Computed values

amorphous In-Ga-Zn oxide (In:Ga:Zn = 2:1:3), Zn atom (bonded to 5 O; 3.95 Å from the defect) at an O vacancy (charge 0; the missing O was bonded to 1 In and 3 Zn; nearest metals In at 1.4 Å, Zn at 1.9 Å, Zn at 2.0 Å, Zn at 2.2 Å and Zn at 3.2 Å) by LAK on r2SCAN geometries (remark: such values missed their lab check; a learned potential made the glass) → C_Q (e²qQ/h) of ⁶⁷Zn -31.3 MHz
clean (1-102) facet of α-phase Al₂O₃, ordered monolayer of the phosphonic acid C4H11O3P (R-PO(OH)2 → RPO3H* + H*, R = butyl, H* on a surface anion), areal density 4.11 nm⁻², 1-molecule supercell by BEEF-vdW on rev-vdW-DF2 geometries (remark: not checked against measurements) → monolayer formation energy per molecule from the uncoated substrate and the vapor (negative values favorable) -3.66 eV
amorphous In2O3, O atom (bonded to 4 In; 3.42 Å from the defect) at an O vacancy (charge +2; the missing O was bonded to 3 In; nearest metals In at 2.0 Å, In at 2.1 Å, In at 2.2 Å, In at 3.4 Å and In at 3.6 Å) by LAK on r2SCAN geometries (remark: such values missed their lab check; a learned potential made the glass) → C_Q(¹⁷O) -1.15 MHz
gas-phase silylation reaction VOCl₃ + SiH₂Cl₂ → VO(SiHCl₂)Cl₂ + HCl by ωB97X-D3(BJ) (remark: a species has a lower, rearranged form) → length of the new vanadium–silicon bond in the first reaction product 2.43 angstrom, V-Si Mayer BO (bond formed, product 1) 0.87, q_Hirshfeld(V) in product 1 0.37 e
F-43m BAs containing 5.7×10²⁰ cm⁻³ of Be_B defects (1.56% of B sites), periodic charge-neutral doping, pristine r2SCAN lattice constants by r2SCAN meta-GGA (remark: the same calculation in HSE06 missed its lab check) → SOC-induced change in optical effective mass (undoped host, rigid bands, same hole concentration) 14 %
cubic CdSe (cadmium selenide) (F-43m, #216), fully relaxed (111)[1-10] shear deformation by r2SCAN meta-GGA → volume strain εV under 1.4% applied shear strain 0.0 %, volume strain εV under 3.5% applied shear strain -0.1 %, volume strain εV under 7% applied shear strain -0.2 %, volume strain εV under 10.5% applied shear strain -0.5 %, volume strain εV under 14% applied shear strain -0.9 %, volume strain εV under 17.5% applied shear strain -1.4 %
bare (010) facet of the β polymorph of Ga₂O₃, ordered monolayer of the thiol C10H5F17S (R-SH → RS* + H*, R = 1H,1H,2H,2H-perfluorodecyl, H* on a surface anion), areal density 1.46 nm⁻², 1-molecule supercell by BEEF-vdW on rev-vdW-DF2 geometries (remark: not checked against measurements; the uncoated surface has a lower, rebuilt form) → monolayer formation energy per molecule from the uncoated substrate and the vapor (negative values favorable) -3.18 eV
rhombohedral Bi₂Te₃, Na interstitial (Naᵢ), using elemental reference phases for the atomic chemical potentials by r2SCAN+rVV10 with HSE06 band edges (remark: a lower state may be missing; not checked against measurements) → formation energy (EF = Eg/2) -1.27 eV, equilibrium charge state for a mid-gap Fermi level 1 e
bare monoclinic HfO2(001), Cl atom (bonded to Zr, and to 2 Hf of the surface) of intact adsorbed ZrCl4, coverage 0.95 per nm² by r2SCAN+rVV10 (remark: the surface is metastable, as it has a lower form; partly dissociated, with a bond stretched by over 18%; a bond of the surface opens) → internuclear distance of the chlorine-zirconium bond 2.76 angstrom, shortest Cl–Hf bond length to the surface 2.63 angstrom, longest Cl–Hf(surf) bond length 2.94 angstrom, Δz above the uppermost heavy atom of the adsorbate-free surface 0.6 angstrom
wurtzite GaN with Be on 4.17% of the cation sites and Ge on 4.17% of the cation sites, stress-free, one quasi-random Ga44Be2Ge2N48 cell, single domain by DFT-LDA (remark: not checked against measurements) → C11 368 GPa, C12 136 GPa, C13 99 GPa, C33 409 GPa, C44 97 GPa
WF₆ adsorbed on a bare ZrN(100) slab, non-dissociative adsorption, θ = 0.73 nm⁻² by vdW-DF2 (remark: the same calculation in r2SCAN+rVV10 missed its lab check) → binding energy to the surface (negative if bound) -4.53 eV
MgCl₂ on PtSe₂ (antiparallel heterobilayer, AbC BaC stacking), stacking notation starts at the bottom, capitals mark anions, common in-plane lattice imposed on the layers by optB86b-vdW (remark: not checked against measurements; sensitive to the choice of valence shells) → stacking energy with respect to AbC AcB -1.28 meV per unit cell, vertical distance between the nearest atomic planes of adjacent layers 3.168 angstrom
clean Cu(111), C atom (in C10H14CuO4; bonded to O and 2 C; one of 4 alike) of the adsorbed product of the step Cu(acac)2 → Cu(acac)* + acac*, 1.14 nm⁻² coverage by r2SCAN ΔSCF on r2SCAN+rVV10 geometries (remark: not checked against measurements; the product may have lower forms) → shift in C 1s core ionisation energy (binding energy plus adsorbate-free surface work function) relative to carbon attached to 4 H in CH₄ gas -0.09 eV, initial-state C 1s binding energy shift (vs. C bound to 4 H in gaseous CH₄, work function of the adsorbate-free surface added) 4.10 eV, final-state (FS) term of the C 1s CLS (ref. C bound to 4 H in CH₄ gas, adsorbate-free surface WF added) -4.19 eV
(Sr, Ta)-codoped t-Hf₀.₅Zr₀.₅O₂ (P42/nmc) with dopants on 3.12% and 6.25% of cation sites, respectively, zero stress, one Zr₁₅Hf₁₄Ta₂SrO₆₄ special quasirandom structure (SQS) by DFT (PBEsol) (remark: the same calculation in r2SCAN+rVV10 missed its lab check; the tetragonal cell is distorted, and is tetragonal only on average) → ΔE relative to the polar Pca2_1 phase 32.6 meV per formula unit
inward diffusion of B at the Mo(100) surface, 1.3 B atoms/nm², from its most stable site on the surface to that up to 2.15 Å deep by BEEF-vdW on rescaled rev-vdW-DF2 geometries (remark: not checked against measurements; the saddle leads to a state with a displaced host atom) → overall energy barrier without zero-point correction 2.12 eV
tetragonal rutile SnO₂, C substitutional on O (CO), charge +3, spin 1/2, about C1 symmetry, nucleus: O with 3 Sn at 2.04 to 2.06 Å, 2.67 Å from the atom with the most spin by PBEsol on HSE06 geometries (remark: this charge is never the stable one; a lower, rearranged state exists) → ¹⁷O Fermi contact term -20.8 MHz, anisotropic ¹⁷O hyperfine coupling constant b (A∥ = a + 2b) -8.86 MHz, ¹⁷O quadrupolar coupling constant CQ 6.43 MHz, site spin magnetisation (Voronoi-cell integration) 0.057 electrons
zircon-type HfSiO₄, P-Si pair (PSi–SiHf), lowest-energy configuration for each charge state by DD-r2SCAN (remark: not checked against measurements) → minimum principal component of the elastic dipole tensor, charge state -1, Fermi level at the valence band maximum (positive for expansion) 5.9 eV, middle eigenvalue of the elastic dipole tensor, charge state -1, EF at the valence band maximum (positive for lattice expansion) 12.6 eV, maximum eigenvalue of the elastic dipole tensor Pij for q = -1 and EF = E_VBM (positive = expansive) 14.8 eV
BP (F-43m), Sn on P's site at the coherent twin boundary on (111), a rotation twin, charge -1, relative to its site in the bulk on the polar fault's lower-energy side by PBEsol on rescaled r2SCAN geometries (VASP) (remark: not checked against measurements; uncertain by about 0.005 eV from the potential step across the fault) → E_site at d = 1.0 Å from the fault center (cation-face side, hexagonal layer) -0.163 eV, relative energy of the site in a cubic-stacked layer 1.6 Å from the fault centre towards the anion-terminated face -0.025 eV
heavily tin-doped BP (F-43m, 1.3×10²¹ dopant atoms/cm³ on 3.12% of the boron sites), periodic charge-neutral doping, pristine r2SCAN lattice constants by r2SCAN meta-GGA (remark: not checked against measurements) → mean linear eigenstrain of the cell 0.977 %, fractional lattice constant change divided by dopant number density 7.30 Å^3, computed strain-induced band-gap shift (dopant lattice strain only) 0.040 eV
h-BN (P63/mmc), C on N's site next to Si on B's site, at the measured lattice, charge +1, spin 1/2, about Cs symmetry by r2SCAN on HSE06 geometries → total net spin on boron atoms 0.06 electrons, total net spin on carbon atoms 0.64 electrons, total net spin on nitrogen atoms 0.28 electrons, total net spin on silicon atoms 0.02 electrons
low-density a-InGaZnO₄ model with ρ = 4.75 g·cm⁻³, O atom (bonded to 1 In, 2 Ga and 1 Zn; 2.88 Å from the defect) at an O vacancy with one H 4.1 Å away (charge +1; as H on metal; the missing O was bonded to 2 Ga and 1 Zn; the metals nearest to the vacant site are Zn at 2.0 Å, Ga at 2.5 Å, Ga at 3.3 Å, In at 3.6 Å and In at 3.7 Å) by HSE06 on r2SCAN geometries (remark: such values missed their lab check; a learned potential made the glass; includes a lasting rearrangement of the glass) → C_Q(¹⁷O) 1.23 MHz
amorphous indium gallium zinc oxide with an atomic ratio of In:Ga:Zn = 2:3:1, In atom (bonded to 6 O; 3.62 Å from the defect) at interstitial H (charge -1; as H on metal; nearest metals Ga at 1.7 Å, Zn at 1.7 Å, Ga at 2.5 Å, In at 3.5 Å and In at 3.6 Å) by LAK on r2SCAN geometries (remark: such values missed their lab check, which had only other elements; a learned potential made the glass; usually not the lowest form at this charge; includes a lasting rearrangement of the glass; the sign means little, as η is near 1) → ¹¹⁵In quadrupolar coupling constant C_Q 184 MHz
atomic I on PtSi(011), Si termination, axis convention b < a < c, precovered by 17.7 Pt per nm², slab cell with a surface area of 1.58 nm² by rev-vdW-DF2 (remark: this method missed its lab check on clean surfaces) → ΔE_ads (negative for stable adsorption) -2.88 eV, change in E_ads with respect to the pristine surface (positive = less strongly bound) -0.15 eV
HfZrO₄ (hafnium zirconium oxide) (Pc, #7), F-N pair (FO–NO), polar orthorhombic phase, Hf and Zr in alternate (001) planes, charge +1, spin 1/2, on the O site with 1 Hf and 2 Zr at a mean 2.11 Å and the O site with 2 Hf and 1 Zr at a mean 2.11 Å, about C1 symmetry, nucleus: Zr with 6 O at 2.03 to 2.30 Å and 1 N at 2.22 Å, 2.22 Å from the atom with the most spin by HSE06 hybrid DFT (remark: this charge is never the stable one) → site spin magnetisation (Voronoi-cell integration) -0.007 electrons, s contribution to the site's PAW-sphere spin magnetisation -0.003 electrons, d-projected spin magnetization within the atom's PAW sphere -0.007 electrons, f-orbital spin population in the atom's PAW sphere 0.001 electrons